Compound; Case; Functional; Remark; ΔE vs. the polar structure [meV per 4-atom cell]
SnS-type PbGeSSe monolayer with Ge and S on top and Pb and Se on the bottom; in a form with the polar displacement along the diagonal, on its own relaxed lattice; r²SCAN+rVV10; not checked against measurements; 57.87
an SnS-type monolayer of PbSnSeTe (Sn and Se above, Pb and Te below); in a form that is relaxed from a start with the two planes slid opposite ways, and the metals close together between the chalcogens, on the polar form's lattice; LDA; not checked against measurements; 269.80
an SnS-type monolayer of SnTe; at +1% biaxial strain, in a form that is relaxed from a start with the two planes slid opposite ways, and the metals close together between the chalcogens, on the polar form's lattice; PBEsol; "not checked against measurements; the gap closes, so it's sensitive to the k-mesh; it has no polar well"; 256.14
monolayer of SnS-type SnSiTe2 whose upper sublayer holds Si and Te and whose lower sublayer holds Sn and Te; in a form that is relaxed from a start with the two planes slid opposite ways, and the metals close together between the chalcogens, on the polar form's lattice; r²SCAN+rVV10; not checked against measurements; -306.05